| compound | symmetry | system | functional | remark | result |
|---|---|---|---|---|---|
| CrRuP | Pnma, orthorhombic | - | HSE | - | calculated E<sub>g</sub>^dir 0.50 eV |
| K2CN2 | C2/m | - | HSE | - | calculated E<sub>g</sub>^dir 4.62 eV |
| stannite Ag<sub>2</sub>CdGeSe<sub>4</sub> | - | neutral selenium vacancy | r2SCAN+rVV10 | - | change in net magnetic moment per vacancy 0.00 μ_B |
| Hf<sub>3</sub>Ti<sub>2</sub>Ge<sub>3</sub> | P6<sub>3</sub>/mcm, hexagonal | - | r²SCAN | - | calculated density 10.04 g cm⁻³; ΔE vs. competing phases -23 meV atom⁻¹; crystal binding energy relative to isolated atoms 5.85 eV/atom; total density of states (TDOS) at E<sub>F</sub> 0.43 per eV per atom |
| Ra<sub>8</sub>In<sub>8</sub>O<sub>19</sub> | Cm, monoclinic | - | HSE | - | calculated E<sub>g</sub> (with SOC) 2.10 eV; calculated density 7.99 g cm⁻³; ΔE vs. competing phases 18 meV atom⁻¹ |
| Ca<sub>7</sub>Ag<sub>16</sub>ZnSe<sub>16</sub> | Cm, monoclinic | non-spin-polarized | r2SCANh | - | E<sub>f</sub> -0.94 eV/atom |
| Ag<sub>4</sub>Ga<sub>3</sub>Ru(SO<sub>4</sub>)<sub>8</sub> | C2/m, monoclinic | - | r2SCANh | - | volume per atom 12.4 Å³/atom |
| ordered HgSe<sub>0.8</sub>S<sub>0.2</sub> | R3m, rhombohedral | - | r2SCAN+rVV10 | - | calculated density 7.93 g cm⁻³; ΔE vs. competing phases 32 meV atom⁻¹; crystal binding energy relative to isolated atoms 1.98 eV/atom; total density of states (TDOS) at E<sub>F</sub> 0.01 per eV per atom |
| AgZn<sub>2</sub>GaSe<sub>4</sub> | I-42m, tetragonal | - | HSE06+D3 | - | volume per atom 23.0 Å³/atom |
| CaIrAl<sub>4</sub>Si<sub>2</sub>(102) | P4/mmm, tetragonal | - | RPBE | - | RPBE molecular adsorption energy of N<sub>2</sub> -0.10 eV |
| Ba3Mn2O8 | R-3m | - | HSE | - | net magnetization 0.00 Bohr magnetons per atom |
| Sr<sub>24</sub>HoIr<sub>7</sub>O<sub>48</sub> | P-1, triclinic | - | r²SCAN | 4f moments left out; the magnetic order is undecided | highest magnetic moment on any atom 1.21 μ_B; magnetization 0.00 T; magnitude of the spin polarisation P at the Fermi energy 39 %; lowest energy among non-FM spin configurations, referenced to FM -15 meV per magnetic atom |
| stannite Cu2BeSnSe4 | I-42m | - | the study of doping limits (r2SCAN+rVV10, against HSE06's band edges) | - | VBM-referenced Fermi energy at the hole-doping limit -0.13 eV; n-type doping limit below the conduction band minimum 0.16 eV; larger of the n-type and p-type doping limits 0.16 eV |
| LiAuGa | P6<sub>3</sub>/mmc, hexagonal | - | r²SCAN | - | elongation of the equilibrium morphology 1; ECS flatness 1.499; percentage of total facet area from the dominant form in the equilibrium morphology 43 %; surface energy weighted by Wulff facet area fractions 0.82 J/m^2; formation energy of a 5 nm nanoparticle -0.392 eV/atom; equilibrium crystal shape (ECS) sphericity Ψ 0.95 |
| Cu8GeS6 | Pmn21 | - | HSE | - | calculated E<sub>g</sub>^dir 1.78 eV; calculated E<sub>g</sub> (with SOC) 1.77 eV |
| HgCd<sub>2</sub>Te<sub>2</sub>S | Cmc2<sub>1</sub>, orthorhombic | - | derived from a search for surface states (r2SCAN+rVV10) | may differ on a face or cut of like energy | fraction of the bulk semilocal band gap retained at the surface 100 % |